Computed values

According to r2SCAN+U shifted to the HSE06 gap, monoclinic YFeGe2O7 in #12 has an index of refraction at 589 nm for light polarized 55° from the c-axis of 1.89, an index of refraction along b at a wavelength of 589 nm of 1.92 and a n(589 nm) at 28° from the a axis of 1.95.

At the r2SCAN+rVV10 shifted to the HSE06 gap level, BaMg2Bi2 in P-3m1 shows an index of refraction at 589 nm for light polarized perpendicular to the c-axis of 4.22 and a refractive index for 589 nm light polarised parallel to the c-axis of 4.65.

According to r2SCAN+rVV10 shifted to the HSE06 gap, triclinic C13H16FN5O2S2 in #2 has an index of refraction at 589 nm for light polarized 17° from the c-axis of 1.70, a n(589 nm) at 39° from the a axis of 1.80 and a n (λ = 589 nm, E at 18° to b) of 1.98.

According to r2SCAN+rVV10 shifted to the HSE06 gap, monoclinic Tl3Sc2PuSe6 in #12 has an index of refraction at 589 nm for light polarized 34° from the c-axis of 3.24, a n(589 nm) at 35° from the a axis of 3.27 and a n (λ = 589 nm, E at 42° to b) of 3.33.

According to r2SCAN shifted to the HSE06 gap, hexagonal Y3CuSnSe7 in #173 has an index of refraction at 589 nm for light polarized perpendicular to the c-axis of 3.21 and a refractive index for 589 nm light polarised parallel to the c-axis of 3.14.

At the r2SCAN+rVV10 shifted to the HSE06 gap level, orthorhombic C13H8Br2O in #37 shows an index of refraction for a-polarized light (589 nm) of 1.63, an index of refraction along b at a wavelength of 589 nm of 2.20 and a refractive index for 589 nm light polarised parallel to the c-axis of 1.98.

At the r2SCAN+U shifted to the HSE06 gap level, tetragonal Rb2KNi2F7 in #139 shows an index of refraction at 589 nm for light polarized perpendicular to the c-axis of 1.52 and a refractive index for 589 nm light polarised parallel to the c-axis of 1.51.

At the r2SCAN shifted to the HSE06 gap level, rhombohedral ZnSn(SO4)2 in #148 shows an index of refraction at 589 nm for light polarized perpendicular to the c-axis of 1.89 and a refractive index for 589 nm light polarised parallel to the c-axis of 1.86.